formula & space group & system & functional & remark & result \\
\hline
a free-standing (-111) film of 6 cation layers cut from monoclinic (P21/c) Hf0.5Zr0.5O2 & - & Hf and Zr in alternate planes, with 2 H2O taken up on each face, doped with 1 La for Hf and 1 interstitial H per 44 Å² cell, dopants in the outermost cation layer at the face with the higher vacuum level before doping & r2SCAN+rVV10 & this method missed its lab check & seg. energy w.r.t. mid-film (negative means favorable) -1.470 eV per La \\
reaction Rh(C2H4)(acac)* → Rh(acac)* + C2H4* on Rh(100) & - & acac: acetylacetonate & optB88-vdW//rev-vdW-DF2 & the same calculation in rev-vdW-DF2 missed its lab check & forward activation barrier from the adsorbed reactant 0.61 eV \\
4H-SiC & P63mc & N on C's site next to N on C's site, in its lowest form at each charge & DD-r2SCAN & the pair may not be bound; not checked against measurements & min eig(P$_{ij}$), elastic dipole tensor, q = +2, E$_F$ − E$_{VBM}$ = 0 (positive for expansion) -14.4 eV; intermediate principal component of the defect elastic dipole in charge state +2, Fermi energy at the valence-band maximum, positive for a defect that expands the host -4.9 eV; largest elastic dipole eigenvalue at charge +2, Fermi energy at the valence-band maximum (positive if the lattice expands) -4.2 eV \\
Ru substituting for Cu at the Σ5 (310)[001] symmetric tilt grain boundary in θ-CuAl2 & - & segregant areal density 1.1 nm^-2 & PBEsol & not checked against measurements; may include another fault beside the boundary; the solute's site lies off the boundary plane & lowest segregation energy relative to the same kind of site in bulk CuAl$_2$ (negative if bound) -0.02 eV \\